Simulation summary

Task: estimate the SevenNet-l3i5 (machine-learned potential) result for a neutral F vacancy in RhF3 (space group Fd-3m) (32-atom cell, F-rich).
Answer: E$_{f}$ 3.89 eV

Task: estimate the v2-sregTM result for the (110) surface of Sc4ZrAg5 (space group P4/mmm) (9.5 Å film).
Answer: workfunction 3.74 eV

Task: estimate the r²SCAN result for a Re$_{Pt}$ center in Pt$_{2}$Si$_{3}$ (space group P6$_{3}$/mmc, #194) (Re doping level: 6.25%).
Answer: cell length a 3.896 Å, length of lattice vector c 12.09 Å, average of the 8 shortest interatomic distances from the doping site 2.506 Å and relative change in volume per atom -0.061 %

Q: What does LDA give for the (110) surface of ZrTi2C3 (space group I4/mmm) (8.9 Å film)?
A: The workfunction is 4.42 eV.

Q: What does HSE12s give for the (100) surface of Rb$_{2}$ZnAsH (space group P2$_{1}$/m, #11) (13.4 Å thick film)?
A: The theoretical direct band gap is 1.811 eV.

Q: What does HSE06 give for Si (space group Ia-3)?
A: The theoretical widest gap in the density of states around E$_{F}$ is 0.256 eV and the theoretical occupied-unoccupied gap is 0.256 eV.
Experimentally, it has a band gap of 0.03 eV (BC8, direct).

Task: estimate the r²SCAN+rVV10 result for the (010) surface of Fe$_{2}$GeO$_{5}$ (space group Cmcm, #63) (9.8 Å thick film).
Answer: workfunction 6.46 eV

Q: What does HSE06 give for a H$_{O}$ center (site 1 of 4) in strontium dialuminate (space group C2/c, #15) (sublattice concentration 1/28)?
A: The substitution energy E$_{sub}$ is 7.65 eV.

Task: estimate the HSE06 result for Cs$_{2}$CaCl$_{4}$ (space group I4/mmm, #139).
Answer: ρ$_{calc}$ 2.915 g/cm3, average nearest-neighbor distance 2.929 Å, cell length a 5.417 Å, length of lattice vector c 17.38 Å and mean nearest-neighbour (NN) separation for chlorine 2.722 Å

Task: estimate the HSEsol result for a (001) film of CrAl2 (about 12 Å thick).
Answer: density of electronic states g(E) within roughly 0.2 eV on either side of the Fermi level 0.363 states/eV per atom, degree of spin polarisation around E$_{F}$ -13.86 % and highest spin magnetic moment among all atomic sites 3.631 Bohr magnetons

Q: What does PBEsol give for the (100) surface of B$_{5}$As$_{3}$Sb$_{2}$ (space group C2, #5) (11.7 Å thick film)?
A: The theoretical direct band gap is 0.253 eV.

Task: estimate the BEEF-vdW result for a Ca$_{La}$ center in La$_{2}$Ir$_{4}$GaSi$_{3}$ (space group C222, #21) (sublattice concentration 1/6) (remark: doubtful: it includes the strain energy of another functional's geometry).
Answer: substitution energy E$_{sub}$ 0.76 eV

Q: What does r²SCAN give for Ca4In2Ga2P3N (space group I4mm)?
A: The atomic volume is 23.0 Å³/atom.

Q: What does PBEsol give for a Se$_{S}$ center (5-fold site) in In$_{3}$S$_{4}$ (space group P-1, #2) (sublattice concentration 1/20)?
A: The density of electronic states g(E) within roughly 0.4 eV on either side of the Fermi level is 0.203 states/eV per atom.

Task: estimate the HSE06 result for a (10-10) slab of Nb$_{2}$CoAl$_{3}$ (≈13-Å-thick layer with the outermost Al substituted by Ti, indices in the ordered crystal's lattice basis).
Answer: workfunction 3.73 eV

Task: estimate the vdW-DF-cx result for a H$_{i}$[0] center in IrAl$_{5}$ (space group I4/mcm, #140) (24-atom supercell, Ir-rich conditions) (remark: doubtful: it includes the strain energy of another functional's geometry).
Answer: E$_{f}$ 0.04 eV